Simulation summary

Q: What does rev-vdW-DF2 give for the elementary step RhCl(CO)$_2$* + B* → Rh(CO)$_2$* + BCl* on Rh(111) (remark: this method missed its lab check)?
A: The activation barrier from the separately adsorbed reactants is 0.40 eV.

Task: estimate the optB88-vdW//rev-vdW-DF2 result for the surface reaction MoO(NH)Cl$_3$(ads) + H(ads) → MoO(NH)Cl$_2$(ads) + HCl(ads) on Mo/N-terminated β-Mo$_2$N(001) (remark: the same calculation in rev-vdW-DF2 missed its lab check; a much lower path may exist; only an estimate, as no saddle converged).
Answer: activation barrier from the separately adsorbed reactants 1.81 eV

Task: estimate the r2SCAN+rVV10//rev-vdW-DF2 result for the surface reaction Co(CH$_2$CHCH$_2$)* + O* = Co* + CH$_2$CHCH$_2$O* on the (0001) facet of Co (remark: the same calculation in rev-vdW-DF2 missed its lab check; the saddle is only one stage's, and another may be higher; DFT didn't follow the whole path).
Answer: activation barrier from the separately adsorbed reactants 1.64 eV

Q: What does rev-vdW-DF2 give for the reaction Ru(EtCp)* + H* → Ru* + EtCpH* on Ru/Si-terminated CsCl-type RuSi(110) (EtCpH: 1-ethylcyclopentadiene) (remark: this method missed its lab check; the saddle has no imaginary mode on a rigid slab; close to its periodic image, so may depend on the cell's size; the saddle is only one stage's, and another may be higher; the barrier may be too low, as DFT didn't follow the whole path; DFT didn't follow the whole path)?
A: The activation barrier from the separately adsorbed reactants is 2.67 eV.

Q: What does rev-vdW-DF2 give for the reaction AlI3* + RhCl3* → AlClI3* + RhCl2* on Al/Rh-terminated RhAl(110) (remark: this method missed its lab check; close to its periodic image, so may depend on the cell's size; further bonds break past the saddle)?
A: The activation barrier from the separately adsorbed reactants is 0.15 eV.

Q: What does RPBE//rev-vdW-DF2 give for the reaction NH* + O* → OH* + N* on Ir(111)?
A: The activation barrier from the separately adsorbed reactants is 1.55 eV.

Task: estimate the r2SCAN+rVV10//rev-vdW-DF2 result for the reaction TiF* + H* → Ti* + HF* on N/Ti-terminated TiN(100) (remark: the same calculation in rev-vdW-DF2 missed its lab check; a structure isn't fully relaxed; freeing the products takes more than this barrier; a reactant or product has no intact minimum).
Answer: activation barrier from the separately adsorbed reactants 2.16 eV

Q: What does rev-vdW-DF2 give for the elementary step CH$_2$C(CH$_2$)O* + O* → CH$_2$C(CH)O* + OH* on Ru(10$\bar{1}$5) (remark: this method missed its lab check)?
A: The activation barrier from the separately adsorbed reactants is 1.71 eV.

Task: estimate the optB88-vdW//rev-vdW-DF2 result for the reaction H2* + I* → HI* + H* on Al-terminated γ-TiAl(110) (remark: the same calculation in rev-vdW-DF2 missed its lab check; probably too high; only an estimate, as no saddle converged).
Answer: activation barrier from the separately adsorbed reactants 1.56 eV

Task: estimate the rev-vdW-DF2 result for the elementary step MoO$_2$I$_2$* + B* → MoO$_2$I* + BI* on Mo(321) (remark: this method missed its lab check; only an estimate, as no saddle converged; the top lies below the separated reactants or products).
Answer: activation barrier from the separately adsorbed reactants 0.49 eV

Q: What does r2SCAN+rVV10//rev-vdW-DF2 give for the reaction TiHF3* + H* → TiF3* + H2* on Al-terminated Al3Ti(110) (remark: the same calculation in rev-vdW-DF2 missed its lab check; the saddle is only one stage's, and another may be higher; DFT didn't follow the whole path)?
A: The activation barrier from the separately adsorbed reactants is 0.87 eV.

Task: estimate the optB88-vdW//rev-vdW-DF2 result for the reaction Al(N(CH3)2)* + H* → Al* + HN(CH3)2* on Al-terminated θ-CuAl2(001) (remark: the same calculation in rev-vdW-DF2 missed its lab check; the saddle is only one stage's, and another may be higher; DFT didn't follow the whole path).
Answer: activation barrier from the separately adsorbed reactants 1.40 eV

Q: What does r2SCAN+rVV10//rev-vdW-DF2 give for the reaction IrCl(CO)3* + Si* → Ir(CO)3* + SiCl* on Si-terminated IrSi(011) (axes b < a < c) (remark: the same calculation in rev-vdW-DF2 missed its lab check)?
A: The activation barrier from the separately adsorbed reactants is 0.90 eV.

Q: What does RPBE//rev-vdW-DF2 give for H$_2$(ads) + I(ads) → HI(ads) + H(ads) on Si-terminated tetragonal MoSi$_2$(112)?
A: The activation barrier from the separately adsorbed reactants is 0.98 eV.

Q: What does RPBE//rev-vdW-DF2 give for the conversion of N$_2$H$_4$* + Br* to NH$_2$NH* + HBr* on the N termination of ε-TaN(10$\bar{1}$1)?
A: The activation barrier from the separately adsorbed reactants is 1.82 eV.

Task: estimate the r2SCAN+rVV10//rev-vdW-DF2 result for the reaction Ni(CH2CHCH2)(Cp)* + H* → Ni(Cp)* + CH3CHCH2* on Ni/Si-terminated NiSi(111) (remark: the same calculation in rev-vdW-DF2 missed its lab check; the barrier may be far too high, as the path may not begin at the reactant's lowest pose; only an estimate, as no saddle converged).
Answer: activation barrier from the separately adsorbed reactants 1.43 eV

Q: What does RPBE//rev-vdW-DF2 give for H$_2$(ads) + Cl(ads) → HCl(ads) + H(ads) on Si-terminated tetragonal WSi$_2$(112)?
A: The activation barrier from the separately adsorbed reactants is 1.32 eV.

Task: estimate the rev-vdW-DF2 result for the reaction H2O* + Br* → HBr* + OH* on Si-terminated Mo3Si(110) (remark: this method missed its lab check).
Answer: activation barrier from the separately adsorbed reactants 0.73 eV

Task: estimate the optB88-vdW//rev-vdW-DF2 result for the reaction PtF6* + H* → PtF5* + HF* on Si-terminated PtSi(011) (axes b < a < c) (remark: the same calculation in rev-vdW-DF2 missed its lab check; the path may rise further; only an estimate, as no saddle converged; further bonds break past the saddle).
Answer: activation barrier from the separately adsorbed reactants 1.08 eV

Task: estimate the RPBE//rev-vdW-DF2 result for the reaction Al(CH3CH(CH2)CH3)3Cl* + Ni(tmeda)Cl* → Ni(CH3CH(CH2)CH3)(tmeda)Cl* + Al(CH3CH(CH2)CH3)2Cl* on Al/Ni-terminated NiAl(110) (tmeda: tetramethylethylenediamine) (remark: only an estimate, as no saddle converged; further bonds break past the saddle).
Answer: activation barrier from the separately adsorbed reactants 2.47 eV

Q: What does optB88-vdW//rev-vdW-DF2 give for the elementary step CH$_2$CO* + O* → CHCO* + OH* on Ni(111) (remark: the same calculation in rev-vdW-DF2 missed its lab check)?
A: The activation barrier from the separately adsorbed reactants is 1.10 eV.

Task: estimate the optB88-vdW//rev-vdW-DF2 result for the reaction ScCp2Cl* + AlI3* → ScCp2* + AlClI3* on Al/Sc-terminated Al3Sc(111) (remark: the same calculation in rev-vdW-DF2 missed its lab check; further bonds break past the saddle).
Answer: activation barrier from the separately adsorbed reactants 0.81 eV

Task: estimate the optB88-vdW//rev-vdW-DF2 result for the reaction CoH(tmeda)Cl* + H* → Co(tmeda)Cl* + H2* on Al/Co-terminated CoAl(110) (tmeda: tetramethylethylenediamine) (remark: the same calculation in rev-vdW-DF2 missed its lab check; the program warned about an electronic state).
Answer: activation barrier from the separately adsorbed reactants 1.66 eV

Task: estimate the optB88-vdW//rev-vdW-DF2 result for the reaction H2* + Cl* → HCl* + H* on Si-terminated TiSi(210) (axes b < c < a) (remark: the same calculation in rev-vdW-DF2 missed its lab check).
Answer: activation barrier from the separately adsorbed reactants 1.46 eV

Q: What does optB88-vdW//rev-vdW-DF2 give for the conversion of adsorbed TaBr₅ and adsorbed AlCl₂ into adsorbed TaBr₄ and adsorbed AlBrCl₂ on Al-terminated Al₃Ta(110) (remark: the same calculation in rev-vdW-DF2 missed its lab check; further bonds break past the saddle; the top lies below the separated reactants or products)?
A: The activation barrier from the separately adsorbed reactants is -0.04 eV.

Q: What does RPBE//rev-vdW-DF2 give for the reaction SiCl* + H* → HCl* + Si* on Si-terminated MnP-type RhSi(011) (axes b < a < c)?
A: The activation barrier from the separately adsorbed reactants is 1.48 eV.

Q: What does r2SCAN+rVV10//rev-vdW-DF2 give for the reaction of adsorbed AlF with adsorbed H to form adsorbed Al and adsorbed HF on Al-terminated RuAl(100) (remark: the same calculation in rev-vdW-DF2 missed its lab check; a lower path, on which other bonds change too, may exist; a lower minimum lies just before the saddle)?
A: The activation barrier from the separately adsorbed reactants is 2.49 eV.